Computed values

C2H12O4S (space group P21/c) by r²SCAN+rVV10 shifted to the HSE06 gap -> onset of direct absorption at 1 per μm 6.45 eV, calculated onset above band gap 0.07 eV, onset of direct absorption at 10 per μm 6.50 eV, direct absorption at 589 nm 0.00 per μm, efficiency of an ideal solar cell 0.5 μm thick by direct absorption 0.0 %
K2EuBe2F8 (space group R-3m) by r²SCAN shifted to the HSE06 gap -> onset of direct absorption at 1 per μm 4.94 eV, calculated onset above band gap 1.14 eV, onset of direct absorption at 10 per μm 5.74 eV, direct absorption at 589 nm 0.00 per μm, efficiency of an ideal solar cell 0.5 μm thick by direct absorption 0.0 %
CuMgV2O7 (space group P2/c) by r²SCAN shifted to the HSE06 gap -> onset of direct absorption at 1 per μm 3.52 eV, calculated onset above band gap 0.03 eV, onset of direct absorption at 10 per μm 3.74 eV, direct absorption at 589 nm 0.00 per μm, efficiency of an ideal solar cell 0.5 μm thick by direct absorption 1.2 %
double perovskite Ca2InTaO6 by r²SCAN shifted to the HSE06 gap -> onset of direct absorption at 1 per μm 5.96 eV, calculated onset above band gap 0.30 eV, onset of direct absorption at 10 per μm 6.17 eV, direct absorption at 589 nm 0.00 per μm, efficiency of an ideal solar cell 0.5 μm thick by direct absorption 0.0 %
K2Pb3Cl8 (space group C2/m) by r²SCAN shifted to the HSE06 gap + SOC -> onset of direct absorption at 1 per μm 4.09 eV, calculated onset above band gap 0.21 eV, onset of direct absorption at 10 per μm 4.35 eV, direct absorption at 589 nm 0.00 per μm, efficiency of an ideal solar cell 0.5 μm thick by direct absorption 0.0 %
CaMnP2O7 (space group P21/c) by r²SCAN+U shifted to the HSE06 gap -> onset of direct absorption at 1 per μm 6.49 eV, calculated onset above band gap 0.77 eV, onset of direct absorption at 10 per μm 7.94 eV, direct absorption at 589 nm 0.00 per μm, efficiency of an ideal solar cell 0.5 μm thick by direct absorption 0.0 %
C26H26BrN3O3 (space group P1) by r²SCAN+rVV10 shifted to the HSE06 gap -> onset of direct absorption at 1 per μm 3.18 eV, calculated onset above band gap 0.02 eV, onset of direct absorption at 10 per μm 3.24 eV, direct absorption at 589 nm 0.00 per μm, efficiency of an ideal solar cell 0.5 μm thick by direct absorption 1.8 %
LaZnFeSnO6 (space group Pc) by r²SCAN+U shifted to the HSE06 gap -> onset of direct absorption at 1 per μm 3.97 eV, calculated onset above band gap 0.04 eV, onset of direct absorption at 10 per μm 4.30 eV, direct absorption at 589 nm 0.00 per μm, efficiency of an ideal solar cell 0.5 μm thick by direct absorption 0.0 %
BeB2H6 (space group Ibam) by r²SCAN+rVV10 shifted to the HSE06 gap -> onset of direct absorption at 1 per μm 6.58 eV, calculated onset above band gap 0.07 eV, onset of direct absorption at 10 per μm 6.93 eV, direct absorption at 589 nm 0.00 per μm, efficiency of an ideal solar cell 0.5 μm thick by direct absorption 0.0 %
CsK2At3 (space group P-3m1) by r²SCAN+rVV10 shifted to the HSE06 gap -> onset of direct absorption at 1 per μm 3.98 eV, calculated onset above band gap 0.03 eV, onset of direct absorption at 10 per μm 4.86 eV, direct absorption at 589 nm 0.00 per μm, efficiency of an ideal solar cell 0.5 μm thick by direct absorption 0.0 %
Fe3B7O13F (space group R3c) by r²SCAN+U shifted to the HSE06 gap -> onset of direct absorption at 1 per μm 4.51 eV, calculated onset above band gap 0.39 eV, onset of direct absorption at 10 per μm 6.50 eV, direct absorption at 589 nm 0.00 per μm, efficiency of an ideal solar cell 0.5 μm thick by direct absorption 0.0 %
CuMn2Br5 (space group Cm) by r²SCAN+U+rVV10 shifted to the HSE06 gap -> onset of direct absorption at 1 per μm 3.98 eV, calculated onset above band gap 0.44 eV, onset of direct absorption at 10 per μm 4.14 eV, direct absorption at 589 nm 0.00 per μm, efficiency of an ideal solar cell 0.5 μm thick by direct absorption 0.1 %
C8H20NiO4P2S4 (space group P21/c) by r²SCAN+rVV10 shifted to the HSE06 gap -> onset of direct absorption at 1 per μm 3.66 eV, calculated onset above band gap 0.13 eV, onset of direct absorption at 10 per μm 5.50 eV, direct absorption at 589 nm 0.00 per μm, efficiency of an ideal solar cell 0.5 μm thick by direct absorption 0.5 %
TlCr(SeO4)2 (space group P-3) by r²SCAN shifted to the HSE06 gap -> onset of direct absorption at 1 per μm 5.00 eV, calculated onset above band gap 0.38 eV, onset of direct absorption at 10 per μm 5.56 eV, direct absorption at 589 nm 0.00 per μm, efficiency of an ideal solar cell 0.5 μm thick by direct absorption 0.0 %
CoF3 (space group P4/mbm) by r²SCAN+U shifted to the HSE06 gap -> onset of direct absorption at 1 per μm 4.30 eV, calculated onset above band gap 0.12 eV, onset of direct absorption at 10 per μm 4.87 eV, direct absorption at 589 nm 0.00 per μm, efficiency of an ideal solar cell 0.5 μm thick by direct absorption 0.0 %
VP4O12 (space group P21) by r²SCAN+U shifted to the HSE06 gap -> onset of direct absorption at 1 per μm 3.78 eV, calculated onset above band gap 0.70 eV, onset of direct absorption at 10 per μm 3.86 eV, direct absorption at 589 nm 0.00 per μm, efficiency of an ideal solar cell 0.5 μm thick by direct absorption 0.9 %
CdBeS2 (space group Pmc21) by r²SCAN shifted to the HSE06 gap -> onset of direct absorption at 1 per μm 3.41 eV, calculated onset above band gap 0.16 eV, onset of direct absorption at 10 per μm 4.36 eV, direct absorption at 589 nm 0.00 per μm, efficiency of an ideal solar cell 0.5 μm thick by direct absorption 1.7 %
Tl2HfBr2Cl4 (space group C2/m) by r²SCAN+rVV10 shifted to the HSE06 gap -> onset of direct absorption at 1 per μm 4.69 eV, calculated onset above band gap 0.22 eV, onset of direct absorption at 10 per μm 4.91 eV, direct absorption at 589 nm 0.00 per μm, efficiency of an ideal solar cell 0.5 μm thick by direct absorption 0.0 %
ThP2N4 (space group C2) by r²SCAN shifted to the HSE06 gap -> onset of direct absorption at 1 per μm 3.21 eV, calculated onset above band gap 0.20 eV, onset of direct absorption at 10 per μm 4.05 eV, direct absorption at 589 nm 0.00 per μm, efficiency of an ideal solar cell 0.5 μm thick by direct absorption 2.5 %
BiAlGeO5 (space group C2/c) by r²SCAN shifted to the HSE06 gap + SOC -> onset of direct absorption at 1 per μm 3.73 eV, calculated onset above band gap 0.42 eV, onset of direct absorption at 10 per μm 4.15 eV, direct absorption at 589 nm 0.00 per μm, efficiency of an ideal solar cell 0.5 μm thick by direct absorption 0.7 %
NaMoO(P2O7) (space group P212121) by r²SCAN+U shifted to the HSE06 gap -> onset of direct absorption at 1 per μm 3.45 eV, calculated onset above band gap 0.12 eV, onset of direct absorption at 10 per μm 4.74 eV, direct absorption at 589 nm 0.00 per μm, efficiency of an ideal solar cell 0.5 μm thick by direct absorption 0.7 %
ZnP2N4 (space group R-3) by r²SCAN shifted to the HSE06 gap -> onset of direct absorption at 1 per μm 6.03 eV, calculated onset above band gap 0.12 eV, onset of direct absorption at 10 per μm 6.47 eV, direct absorption at 589 nm 0.00 per μm, efficiency of an ideal solar cell 0.5 μm thick by direct absorption 0.0 %
BiZnO2I (space group P21/m) by r²SCAN shifted to the HSE06 gap + SOC -> onset of direct absorption at 1 per μm 3.14 eV, calculated onset above band gap 0.32 eV, onset of direct absorption at 10 per μm 3.57 eV, direct absorption at 589 nm 0.00 per μm, efficiency of an ideal solar cell 0.5 μm thick by direct absorption 3.2 %
Na2BeO2 (space group P21/c) by r²SCAN shifted to the HSE06 gap -> onset of direct absorption at 1 per μm 4.85 eV, calculated onset above band gap 0.37 eV, onset of direct absorption at 10 per μm 5.37 eV, direct absorption at 589 nm 0.00 per μm, efficiency of an ideal solar cell 0.5 μm thick by direct absorption 0.0 %